Relaxed structures from a DFT study of a free-standing (010) film of 6 cation layers cut from antipolar orthorhombic (Pbca) HfO2; indexed on a 10.0 × 5.2 × 5.0 Å cell, bare

They can include metastable forms, forms that only their symmetry keeps from distorting, and reference structures, such as a clean host or a free molecule. Many lattices were held, and may come from another functional. Learned potentials proposed many of the starting structures, and made any amorphous part.

A film (24 Hf and 48 O atoms), relaxed in r2SCAN+rVV10:
72
Lattice="5.0416 0 0 0 9.9764 0 0 0 28.8" pbc="T T F"
O 2.594 2.614 7.015
O 5.007 4.811 7.006
O 4.966 7.601 7.015
O 2.555 9.799 7.005
Hf 1.769 1.231 8.149
Hf 3.792 3.729 8.063
Hf 0.75 6.22 8.149
Hf 3.77 8.717 8.063
O 0.198 2.496 8.94
O 2.322 7.484 8.94
O 2.347 4.964 8.951
O 0.173 9.952 8.951
O 2.753 0.007 9.586
O 2.695 2.491 9.627
O 4.808 4.996 9.586
O 4.866 7.479 9.627
Hf 4.153 1.243 10.478
Hf 1.244 3.731 10.467
Hf 3.409 6.231 10.478
Hf 1.277 8.72 10.468
O 0.803 0.532 11.425
O 1.717 5.52 11.425
O 4.662 2.992 11.481
O 2.9 7.98 11.481
O 3.324 0.565 12.246
O 2.116 3.017 12.206
O 4.238 5.553 12.247
O 0.404 8.005 12.206
Hf 1.598 1.257 13.208
Hf 3.772 3.744 13.193
Hf 0.923 6.245 13.208
Hf 3.79 8.733 13.194
O 0.184 2.521 14.144
O 2.337 7.509 14.144
O 0.169 0.005 14.188
O 2.352 4.993 14.188
O 2.69 0.005 14.611
O 4.873 4.993 14.611
O 2.705 2.521 14.655
O 4.858 7.509 14.655
Hf 4.119 1.257 15.591
Hf 1.252 3.744 15.606
Hf 3.444 6.245 15.592
Hf 1.269 8.733 15.606
O 0.804 0.565 16.553
O 4.637 3.017 16.593
O 1.718 5.553 16.553
O 2.925 8.005 16.593
O 2.142 2.993 17.319
O 0.379 7.981 17.318
O 3.325 0.532 17.374
O 4.238 5.521 17.374
Hf 1.633 1.243 18.322
Hf 3.765 3.732 18.332
Hf 0.889 6.231 18.322
Hf 3.798 8.72 18.332
O 0.233 0.008 19.213
O 0.175 2.491 19.172
O 2.289 4.996 19.213
O 2.346 7.48 19.172
O 4.868 4.965 19.848
O 2.695 9.953 19.849
O 2.72 2.496 19.86
O 4.844 7.485 19.86
Hf 4.291 1.232 20.65
Hf 1.272 3.73 20.737
Hf 3.272 6.22 20.65
Hf 1.25 8.718 20.737
O 0.074 2.614 21.784
O 2.488 4.811 21.794
O 2.446 7.601 21.784
O 0.036 9.8 21.795
